Simulation summary

Within rev-vdW-DF2, a single silver atom substituted into the molybdenum lattice 0.7 Å beneath the (111) face (remark: this method missed its lab check on pure metals) is found to have a substitution energy of Ag for Mo relative to bulk Ag and bulk Mo of 0.94 eV and an E_seg (vs. equivalent site 5.2 Å deep, negative when this site is preferred) of -1.22 eV.